Simulation summary

When a nitrogen interstitial in c-boron nitride (charge 0, D2 but nearly D2d symmetry, local vibrational mode: the highest of 2, mainly a stretch of N-N) is calculated with r2SCAN, the harmonic ¹⁴N → ¹⁵N isotope shift for the defect N atom is -28.1 cm^-1 and the harmonic mode shift Δν on ¹⁵N labelling of one ¹⁴N site 1.27 Å away from the defect N is -28.0 cm^-1.

We ran HSE06 on Mo on Sn's site in rutile SnO2 (P42/mnm) (charge +1, spin 1/2, about D2h symmetry, nucleus: Sn with 6 O at 2.06 to 2.11 Å, 3.73 Å from the atom with the most spin, mean of 4 alike) (remark: the isotropic part lacks core polarization) and found that its tin-119 hyperfine tensor eigenvalue with the smallest absolute value is -129 MHz, its intermediate-magnitude principal value of the ¹¹⁹Sn hyperfine tensor is -130 MHz and its largest-magnitude principal value of the ¹¹⁹Sn hyperfine tensor is -145 MHz.